monoclinic SrGa4Sn2 (C2/c, No. 15) by r2SCAN => DOS(EF) 0.23 per eV per atom
cubic LaCu5 (F-43m, No. 216) by r2SCAN => DOS(EF) 0.40 per eV per atom
Sr4IrSn8 (Pmm2) by r2SCAN => DOS(EF) 0.46 per eV per atom
monoclinic Ti6Ni5Zn (C2/m, No. 12) by r2SCAN => DOS(EF) 0.74 per eV per atom
Cu6GaGe (P-6m2) by r2SCAN => DOS(EF) 0.30 per eV per atom
MnRhPdSn (I-4m2) by r2SCAN => DOS(EF) 0.36 per eV per atom
Sr2Ag2Zn3 (C2/m) by r2SCAN => DOS(EF) 0.53 per eV per atom
monoclinic Ca2AgGa2 (C2/m, No. 12) by r2SCAN => DOS(EF) 0.51 per eV per atom